clean Pt(111) surface, surface Pt atom (bonded to 9 Pt, and to W of the adsorbate; 0.1 Å above the adsorbate-free surface's top heavy atom; one of 3 alike) beside the adsorbed product of the step WCl4* → WCl3* + Cl* (earlier: WCl5 dissociates at its bond to Cl), adsorbed at an areal density of 0.94/nm² | r²SCAN+rVV10 (remark: the program warned about the relaxation's electronic state; the product may have lower forms) | shortest Pt–Pt bond length: 2.70 Å | Pt-Pt bond length (max): 2.88 Å | Pt(surface)-W(adsorbate) bond distance: 2.55 Å